{"formula": "antipolar orthorhombic (Pbca) HfO2 with Gd on 6.25% of the cation sites and compensating vacancies on 1.56% of the O sites", "case": "clamped to the polar phase's (001) plane at +2% biaxial strain, in its own lowest orientation, one quasi-random Hf30Gd2O63 cell", "xc": "HSE06 on r²SCAN+rVV10 geometries", "remark": "not checked against measurements", "energy referenced to the polar Pca21 film [meV per formula unit]": -13.3}
{"formula": "reaction Si2H6* → 2 SiH3* on Ni-terminated δ-Ni2Si(100) (axes b < a < c) precovered with 5.7 Cl per nm²", "case": "1.05 nm² of surface per periodic cell", "xc": "r²SCAN+rVV10//rev-vdW-DF2", "remark": "the same calculation in rev-vdW-DF2 missed its lab check on clean surfaces' barriers; the layer rearranges into a higher form than its reference, and a lower one may exist; it may split as it lands; a lower path, on which other bonds change too, may exist", "E_a from the adsorbed reactant [eV]": 0.90}
{"formula": "α-cristobalite SiO2(101) with 4.9 single silanols per nm²", "case": "band of the O-H stretch of hydrogen-bonded OH bonded to Si (the lower in wavenumber of 2 such; one mode per cell) at the reacting site before the step Zr-O-H* + HfCl4 → Zr-O-HfCl3* + HCl (earlier: ZrCl4 binds at O-H and loses Cl as HCl, then H2O replaces the grafted group's Cl with OH, releasing HCl (three times)), 1.6 nm² cell", "xc": "r²SCAN+rVV10", "remark": "such values missed their lab check in r2SCAN+rVV10", "ν̃_harm [cm^-1]": 3334, "harmonic frequency with H replaced by D [cm^-1]": 2434}
{"formula": "CNH* dissociation into NH* and C* on the Al-terminated Ni₂Al₃(101̄1) surface", "xc": "rev-vdW-DF2", "remark": "not checked against measurements", "reaction energy with each species adsorbed separately [eV]": -1.60}
{"formula": "Al(hexafluoroacetylacetonate)(CH₃)* → Al(CH₃)* + hexafluoroacetylacetonate* on Rh(100)", "case": "hfac: hexafluoroacetylacetonate", "xc": "harmonic transition-state theory on optB88-vdW//rev-vdW-DF2", "remark": "the same calculation in rev-vdW-DF2 missed its lab check on barriers", "base-10 logarithm of the forward reaction rate constant in s⁻¹ at 200 °C": 1.5, "base-10 logarithm of the forward reaction rate constant in s⁻¹ at 300 °C": 3.6, "base-10 logarithm of the forward reaction rate constant in s⁻¹ at 400 °C": 5.1, "log10 of the site-normalized backward rate constant in s⁻¹ at unit coverages, 300 °C": 8.7}
{"formula": "polar orthorhombic Hf₀.₅Zr₀.₅O₂(111) thin film (space group Pca2_1) with platinum (111) top and bottom electrodes shorted together", "case": "6 cation planes thick, ordered alloy, fcc Pt strained to fit the film, abrupt single-domain model, polarization counted from cubic fluorite, with 1/2 O removed for each outermost cation at its top interface, polarized away from the top interface", "xc": "r²SCAN+rVV10", "remark": "the same calculation in HSE06 missed its lab check", "electron SBH at the interface on the tail side of the polarization vector [eV]": 2.11, "Φ_n (P pointing toward the interface) [eV]": 2.33, "hole barrier height for polarization directed away from the interface [eV]": 2.49, "p-type SBH (polarization into the interface) [eV]": 2.27}
{"formula": "a Ge dangling bond (backed by three Ge) with N in place of the Ge near the interface of SiO2 on Ge(001)", "case": "1.0 Å into the Ge from interface 2", "xc": "HSE06", "remark": "one site in one model", "total spin moment in charge state -2 [μB]": 0.00, "d(N–Ge), shortest bond of the N atom, q = -2 [Å]": 1.887, "partial charge of the nitrogen atom from intrinsic atomic orbitals, charge state -2 [e]": -0.88}
{"formula": "aqueous cleavage of the Si-O bond of Si(OH)3-OAl(OH)3⁻ (a cluster model of a silicate of Al) by water (helped by H3PO4)", "case": "3 added explicit waters, c(etchant) = 1 mol/L, along the associative path", "xc": "ωB97M-V/SMD//B3LYP-D4", "remark": "this method missed its lab check; in ωB97M-V/SMD it lies below a neighboring minimum, so is no barrier from that side; includes the metal's uptake of water; the metal may hold too few waters; forms with a further bridge, which can be much lower, were left out", "Gibbs free energy of the first transition state (Si-O bond formation and H transfer) relative to the separated reactants at 25 °C [kJ mol⁻¹]": 53.7, "ΔG of TS2 vs. separated reactants (H transfer, 25 °C) [kJ mol⁻¹]": 48.3}
{"formula": "Pca2_1 ZrO₂ (100) slab in vacuum (6 cation layers)", "case": "polarization ∥ c, clean 1 × 2 supercell (51 Å²), 1 Ce in place of Zr, outermost cation layer", "xc": "one-shot HSE06 on r²SCAN+rVV10 orbitals and geometries", "remark": "not checked against measurements; the k-mesh can miss a band edge", "depth of the valence band maximum below the vacuum level of the face near the dopants [eV]": 8.16, "VBM depth below the far-side vacuum level [eV]": 8.35, "electron affinity E_ea of the film face nearer the dopant atoms [eV]": 3.36, "electron affinity (EA) at the face farther from the dopants [eV]": 3.56, "calculated electronic band gap (counting any surface states) [eV]": 4.79}
{"formula": "a-InGaZnO₄ obtained at a quenching rate of 3 K ps⁻¹", "case": "O atom (bonded to 1 In and 2 Ga; to 2 Ga and 1 Zn without the defect; 2.04 Å from the defect) at an O vacancy (charge +2; the missing O was bonded to 2 Ga and 2 Zn; nearest metals Ga at 2.1 Å, Zn at 2.2 Å, Zn at 2.3 Å, Ga at 2.4 Å and In at 3.4 Å)", "xc": "LAK on r²SCAN geometries", "remark": "such values missed their lab check; a learned potential made the glass; the sign means little, as η is near 1", "¹⁷O C_Q [MHz]": 3.59}
{"formula": "Si(110), with one F on each top Si atom", "case": "etch step (*Si)(*SiF)2SiF + F2(g) → (*Si)(*SiF)SiF2 + *SiF2 (F2 breaking the Si-Si chain bond), 1.25 nm² cell", "xc": "HSE06-D3(BJ)//r²SCAN+rVV10", "remark": "not checked against measurements", "reactant adsorption energy (negative if bound) [eV]": -0.05}
{"formula": "amorphous In-Ga-Zn oxide (In:Ga:Zn = 1:1:2)", "case": "In atom (with a share of the trapped electrons; neighbours O at 2.15, 2.24, 2.32 and 2.33 Å; nearest metal Zn at 2.67 Å; 1.89 Å from the defect) at an O vacancy with one H 3.7 Å away (charge -1; as H on metal; the missing O was bonded to 2 Ga and 1 Zn; the metals nearest to the vacant site are Zn at 1.4 Å, In at 1.9 Å, Zn at 2.3 Å, Ga at 3.0 Å and Zn at 3.3 Å)", "xc": "LAK ΔSCF on r²SCAN geometries", "remark": "not checked against measurements; a learned potential made the glass; metals trap two of the electrons, and in HSE06 such forms are almost never as stable as charge +1; without the cell's charged background, about 0.2 eV higher per unit of positive charge", "In 3d binding energy relative to the average for indium in the defect-free film [eV]": -0.39}
{"formula": "GaN(0001) having three Ga–OH and one Ga–H₂O per four top-layer Ga atoms, with 5.7 Ga–OH per nm² then converted to Ga–Br", "case": "simulation cell with a 1.05 nm² cross-section parallel to the surface", "xc": "r²SCAN+rVV10", "remark": "a rebuilt layer, which a real surface needn't reach; the polar slab has an unscreened field; the starting surface has a lower form", "number of cleaved back bonds in the supercell": 6}
{"formula": "HfF₃(ads) → HfF₂(ads) + F(ads) on HfSi(210) (Si termination, b < c < a setting)", "xc": "harmonic transition-state theory on optB88-vdW//rev-vdW-DF2", "remark": "the same calculation in rev-vdW-DF2 missed its lab check on barriers", "base-10 logarithm of the forward reaction rate constant in s⁻¹ at 200 °C": 0.6, "base-10 logarithm of the forward reaction rate constant in s⁻¹ at 300 °C": 2.7, "base-10 logarithm of the forward reaction rate constant in s⁻¹ at 400 °C": 4.2, "log10 of the site-normalized backward rate constant in s⁻¹ at unit coverages, 300 °C": 9.1}
{"formula": "Si₂CN₄", "sg": "Aea2", "case": "Co replacing C (Co_C)", "xc": "HSE06", "remark": "less sure for a partly filled d or f shell; the host's gap may be too narrow; this method missed its lab check", "(+/0) defect level above the top of the valence band [eV]": 0.88, "(+/0) defect level below the bottom of the conduction band [eV]": 4.90, "(0/−) defect level above the top of the valence band [eV]": 2.83, "(0/−) defect level below the bottom of the conduction band [eV]": 2.96, "(−/2−) defect level above the top of the valence band [eV]": 3.09, "(−/2−) defect level below the bottom of the conduction band [eV]": 2.69}
{"formula": "the reaction Si3H8* → SiH3SiH2SiH2* + H* on Si-terminated Mo3Si(110) precovered with 7.4 Br per nm²", "case": "1.35 nm² cell", "xc": "rev-vdW-DF2", "remark": "this method missed its lab check on clean surfaces' barriers; the layer rearranges into a higher form than its reference, and a lower one may exist; only an estimate, as no saddle converged", "reverse activation barrier from the separately adsorbed products [eV]": 0.82, "apparent activation energy relative to the gas-phase reactant [eV]": 0.66}